First-principles data

| crystal | space group | case | functional | result |
|---|---|---|---|---|
| ordered Zr0.5Ti0.5PdCuAl | P-4m2 | uniaxially strained by +2.25% along [001] | HSE06 | calculated band gap 0.00 eV |
| bromine | Pbcm | - | rVV10 | harmonic mean of the directional hole effective masses 1.950 m_0 |
| Cs2PoI6 | Fm-3m | - | HSE06 | calculated min. direct gap 2.577 eV |
| LiBGeS4 | I-4 | - | PBEsol | calculated density 2.773 g/cm^3; ⟨dNN⟩ 2.036 Å; a 5.531 Å; c-axis lattice parameter 8.558 Å; average of the 4 shortest interatomic distances from the Li site 2.412 Å |